Within harmonic free energies on RPBE//rev-vdW-DF2, an adlayer of NH3 on Rh(100) (1.16 nm² cell) (remark: rough, and ignores reactions) is found to have a steady coverage at thermodynamic equilibrium under 10 Pa NH₃ at 200 °C of 0.0 per nm², a steady coverage at thermodynamic equilibrium under 10 Pa NH₃ at 300 °C of 0.0 per nm² and a steady coverage at thermodynamic equilibrium under 10 Pa NH₃ at 400 °C of 0.0 per nm².